Calculated properties

Sb on Si's site near the interface of SiO2 on the polar faces of 4H-SiC, 1.3 Å into the 4H-SiC from interface 2, the C face, (000-1), of 4H-SiC against SiO2, at a site bonded to 4 C | HISS (remark: one site in one model; shallow levels aren't counted; includes a wider rearrangement of the stack) | equilibrium charge state for EF = E_VBM of 4H-SiC 1 e | stable charge state for EF at the 4H-SiC conduction band minimum -1 e